DFT results

Task: estimate the r²SCAN + spin-orbit coupling result for positive charge carriers (holes) in GeP₂Se₆ (R3, No. 146) (remark: The undoped crystal's own electrons and holes change the coefficient by 10 μV/K or more up to 10¹⁸ per cm³ at 600 K and up to 10²⁰ at 900 K, and the second set's often at heavier doping and lower temperature too. Those values, of which some even have their sign reversed, hang on the gap, and on giving electrons and holes the same relaxation time. r2SCAN usually makes a gap too narrow. HSE06 gives these bands a gap of 1.01 eV).
Answer: Seebeck coefficient at 600 K (doping 1e+18 per cm³) 257 μV/K, Seebeck coefficient at 600 K (doping 1e+19 per cm³) 564 μV/K, Seebeck coefficient at 600 K (doping 1e+20 per cm³) 377 μV/K and Seebeck coefficient at 600 K (doping 1e+21 per cm³) 191 μV/K

Q: What does HSE06 + spin-orbit coupling give for positive charge carriers (holes) in LiH₂PO₄ (monolithium phosphate) (Pna2₁, No. 33)?
A: The Seebeck coefficient at 600 K (doping 1e+18 per cm³) is 819 μV/K, the Seebeck coefficient at 600 K (doping 1e+19 per cm³) is 621 μV/K, the Seebeck coefficient at 600 K (doping 1e+20 per cm³) is 422 μV/K and the Seebeck coefficient at 600 K (doping 1e+21 per cm³) is 222 μV/K.

Task: estimate the r²SCAN + spin-orbit coupling result for electrons in CsV3O8 (P21/m).
Answer: Seebeck coefficient at 600 K (doping 1e+18 per cm³) -704 μV/K, Seebeck coefficient at 600 K (doping 1e+19 per cm³) -506 μV/K, Seebeck coefficient at 600 K (doping 1e+20 per cm³) -307 μV/K and Seebeck coefficient at 600 K (doping 1e+21 per cm³) -113 μV/K

Task: estimate the HSE06 + spin-orbit coupling result for conduction-band electrons in Rb₂Te₅ (C2/m, No. 12).
Answer: Seebeck coefficient at 600 K (doping 1e+18 per cm³) -627 μV/K, Seebeck coefficient at 600 K (doping 1e+19 per cm³) -430 μV/K, Seebeck coefficient at 600 K (doping 1e+20 per cm³) -239 μV/K and Seebeck coefficient at 600 K (doping 1e+21 per cm³) -72 μV/K

Task: estimate the r²SCAN + spin-orbit coupling result for positive charge carriers (holes) in orthorhombic divanadium pentoxide (Pmmn, No. 59).
Answer: Seebeck coefficient at 600 K (doping 1e+18 per cm³) 796 μV/K, Seebeck coefficient at 600 K (doping 1e+19 per cm³) 597 μV/K, Seebeck coefficient at 600 K (doping 1e+20 per cm³) 400 μV/K and Seebeck coefficient at 600 K (doping 1e+21 per cm³) 211 μV/K

Q: What does r²SCAN + spin-orbit coupling give for positive charge carriers (holes) in hexagonal elpasolite AlNaCs₂F₆ (remark: The holes are so heavy that they may hop rather than move in bands, which the calculation assumes)?
A: The Seebeck coefficient at 600 K (doping 1e+18 per cm³) is 897 μV/K, the Seebeck coefficient at 600 K (doping 1e+19 per cm³) is 699 μV/K, the Seebeck coefficient at 600 K (doping 1e+20 per cm³) is 501 μV/K and the Seebeck coefficient at 600 K (doping 1e+21 per cm³) is 307 μV/K.

Q: What does r²SCAN + spin-orbit coupling give for holes in Bi2SiO5 (C2/c) (remark: The holes are so heavy that they may hop rather than move in bands, which the calculation assumes)?
A: The Seebeck coefficient at 600 K (doping 1e+18 per cm³) is 793 μV/K, the Seebeck coefficient at 600 K (doping 1e+19 per cm³) is 594 μV/K, the Seebeck coefficient at 600 K (doping 1e+20 per cm³) is 396 μV/K and the Seebeck coefficient at 600 K (doping 1e+21 per cm³) is 197 μV/K.

Task: estimate the r²SCAN + spin-orbit coupling result for electrons in alpha-GaPO4 (P3121).
Answer: Seebeck coefficient at 600 K (doping 1e+18 per cm³) -495 μV/K, Seebeck coefficient at 600 K (doping 1e+19 per cm³) -300 μV/K and Seebeck coefficient at 600 K (doping 1e+20 per cm³) -126 μV/K

Task: estimate the HSE06 + spin-orbit coupling result for electrons in Hg2Ge2AsP3 (C2).
Answer: Seebeck coefficient at 600 K (doping 1e+18 per cm³) -204 μV/K and Seebeck coefficient at 600 K (doping 1e+19 per cm³) -77 μV/K

Q: What does r²SCAN + spin-orbit coupling give for positive charge carriers (holes) in InHgAsSe (R3m, No. 160) (remark: The undoped crystal's own electrons and holes change the coefficient by 10 μV/K or more up to 10¹⁹ per cm³ at 300 K, up to 10¹⁹ at 600 K and up to 10²⁰ at 900 K, and the second set's often at heavier doping and lower temperature too. Those values, of which some even have their sign reversed, hang on the gap, and on giving electrons and holes the same relaxation time. r2SCAN can close a real gap)?
A: The Seebeck coefficient at 600 K (doping 1e+18 per cm³) is -50 μV/K, the Seebeck coefficient at 600 K (doping 1e+19 per cm³) is 75 μV/K, the Seebeck coefficient at 600 K (doping 1e+20 per cm³) is 178 μV/K and the Seebeck coefficient at 600 K (doping 1e+21 per cm³) is 79 μV/K.

Task: estimate the HSE06 + spin-orbit coupling result for conduction-band electrons in GeAs₂O₇ (P1̄, No. 2).
Answer: Seebeck coefficient at 600 K (doping 1e+18 per cm³) -477 μV/K, Seebeck coefficient at 600 K (doping 1e+19 per cm³) -282 μV/K and Seebeck coefficient at 600 K (doping 1e+20 per cm³) -113 μV/K

Task: estimate the HSE06 + spin-orbit coupling result for positive charge carriers (holes) in eitelite Na₂MgC₂O₆ (remark: The holes are so heavy that they may hop rather than move in bands, which the calculation assumes).
Answer: Seebeck coefficient at 600 K (doping 1e+18 per cm³) 863 μV/K, Seebeck coefficient at 600 K (doping 1e+19 per cm³) 664 μV/K, Seebeck coefficient at 600 K (doping 1e+20 per cm³) 466 μV/K and Seebeck coefficient at 600 K (doping 1e+21 per cm³) 266 μV/K

Q: What does HSE06 + spin-orbit coupling give for positive charge carriers (holes) in CdP₄ (cadmium tetraphosphide) (P2₁/c, No. 14)?
A: The Seebeck coefficient at 600 K (doping 1e+18 per cm³) is 491 μV/K, the Seebeck coefficient at 600 K (doping 1e+19 per cm³) is 304 μV/K, the Seebeck coefficient at 600 K (doping 1e+20 per cm³) is 172 μV/K and the Seebeck coefficient at 600 K (doping 1e+21 per cm³) is 67 μV/K.

Task: estimate the r²SCAN + spin-orbit coupling result for conduction-band electrons in Cs₂SnI₆ (dicesium tin hexaiodide) (Fm3̄m, No. 225) (remark: The undoped crystal's own electrons and holes change the coefficient by 10 μV/K or more up to 10¹⁸ per cm³ at 300 K, up to 10¹⁹ at 600 K and up to 10¹⁹ at 900 K, and the second set's often at heavier doping and lower temperature too. Those values hang on the gap, and on giving electrons and holes the same relaxation time. r2SCAN usually makes a gap too narrow. HSE06 gives these bands a gap of 0.64 eV).
Answer: Seebeck coefficient at 600 K (doping 1e+18 per cm³) -133 μV/K, Seebeck coefficient at 600 K (doping 1e+19 per cm³) -183 μV/K and Seebeck coefficient at 600 K (doping 1e+20 per cm³) -84 μV/K

Q: What does HSE06 + spin-orbit coupling give for holes in C12H8FeN10 (C2/m)?
A: The Seebeck coefficient at 600 K (doping 1e+18 per cm³) is 766 μV/K, the Seebeck coefficient at 600 K (doping 1e+19 per cm³) is 568 μV/K, the Seebeck coefficient at 600 K (doping 1e+20 per cm³) is 368 μV/K and the Seebeck coefficient at 600 K (doping 1e+21 per cm³) is 162 μV/K.

Q: What does r²SCAN + spin-orbit coupling give for positive charge carriers (holes) in TcTa (Pm3̄m, No. 221) (remark: The undoped crystal's own electrons and holes change the coefficient by 10 μV/K or more up to 10²¹ per cm³ at 300 K, up to 10²¹ at 600 K and up to 10²¹ at 900 K, and the second set's often at heavier doping and lower temperature too. Those values hang on the overlap, and on giving electrons and holes the same relaxation time. HSE06 gives these bands no gap)?
A: The Seebeck coefficient at 600 K (doping 1e+18 per cm³) is 6 μV/K, the Seebeck coefficient at 600 K (doping 1e+19 per cm³) is 6 μV/K, the Seebeck coefficient at 600 K (doping 1e+20 per cm³) is 6 μV/K and the Seebeck coefficient at 600 K (doping 1e+21 per cm³) is 6 μV/K.

Task: estimate the r²SCAN + spin-orbit coupling result for holes in KLiPO3F·H2O (P21/c) (remark: The holes are so heavy that they may hop rather than move in bands, which the calculation assumes).
Answer: Seebeck coefficient at 600 K (doping 1e+18 per cm³) 804 μV/K, Seebeck coefficient at 600 K (doping 1e+19 per cm³) 605 μV/K, Seebeck coefficient at 600 K (doping 1e+20 per cm³) 407 μV/K and Seebeck coefficient at 600 K (doping 1e+21 per cm³) 204 μV/K

Q: What does HSE06 + spin-orbit coupling give for positive charge carriers (holes) in Zr₃Y₄O₁₂ (P1̄, No. 2)?
A: The Seebeck coefficient at 600 K (doping 1e+18 per cm³) is 806 μV/K, the Seebeck coefficient at 600 K (doping 1e+19 per cm³) is 608 μV/K, the Seebeck coefficient at 600 K (doping 1e+20 per cm³) is 410 μV/K and the Seebeck coefficient at 600 K (doping 1e+21 per cm³) is 214 μV/K.

Q: What does r²SCAN + spin-orbit coupling give for holes in BeF2 (P6222) (remark: The holes are so heavy that they may hop rather than move in bands, which the calculation assumes)?
A: The Seebeck coefficient at 600 K (doping 1e+18 per cm³) is 896 μV/K, the Seebeck coefficient at 600 K (doping 1e+19 per cm³) is 697 μV/K, the Seebeck coefficient at 600 K (doping 1e+20 per cm³) is 499 μV/K and the Seebeck coefficient at 600 K (doping 1e+21 per cm³) is 300 μV/K.

Task: estimate the HSE06 + spin-orbit coupling result for conduction-band electrons in In₂Te₂S (Imm2, No. 44).
Answer: Seebeck coefficient at 600 K (doping 1e+18 per cm³) -377 μV/K, Seebeck coefficient at 600 K (doping 1e+19 per cm³) -204 μV/K and Seebeck coefficient at 600 K (doping 1e+20 per cm³) -143 μV/K

Q: What does HSE06 + spin-orbit coupling give for conduction-band electrons in Sr₇H₁₂Br₂ (P6̄, No. 174)?
A: The Seebeck coefficient at 600 K (doping 1e+18 per cm³) is -737 μV/K, the Seebeck coefficient at 600 K (doping 1e+19 per cm³) is -539 μV/K, the Seebeck coefficient at 600 K (doping 1e+20 per cm³) is -343 μV/K and the Seebeck coefficient at 600 K (doping 1e+21 per cm³) is -165 μV/K.

Task: estimate the r²SCAN + spin-orbit coupling result for positive charge carriers (holes) in BiB₄O₉H₃ (P1̄, No. 2).
Answer: Seebeck coefficient at 600 K (doping 1e+18 per cm³) 738 μV/K, Seebeck coefficient at 600 K (doping 1e+19 per cm³) 540 μV/K, Seebeck coefficient at 600 K (doping 1e+20 per cm³) 341 μV/K and Seebeck coefficient at 600 K (doping 1e+21 per cm³) 145 μV/K

Task: estimate the HSE06 + spin-orbit coupling result for positive charge carriers (holes) in Ca₅Sb₃F (I4/mcm, No. 140).
Answer: Seebeck coefficient at 600 K (doping 1e+18 per cm³) 452 μV/K, Seebeck coefficient at 600 K (doping 1e+19 per cm³) 260 μV/K and Seebeck coefficient at 600 K (doping 1e+20 per cm³) 113 μV/K

Task: estimate the r²SCAN + spin-orbit coupling result for holes in TiRuSi (Pnma) (remark: The undoped crystal's own electrons and holes change the coefficient by 10 μV/K or more up to 10²¹ per cm³ at 300 K, up to 10²¹ at 600 K and up to 10²¹ at 900 K, and the second set's often at heavier doping and lower temperature too. Those values, of which some even have their sign reversed, hang on the overlap, and on giving electrons and holes the same relaxation time. HSE06 gives these bands no gap).
Answer: Seebeck coefficient at 600 K (doping 1e+18 per cm³) -30 μV/K, Seebeck coefficient at 600 K (doping 1e+19 per cm³) -30 μV/K, Seebeck coefficient at 600 K (doping 1e+20 per cm³) -26 μV/K and Seebeck coefficient at 600 K (doping 1e+21 per cm³) 16 μV/K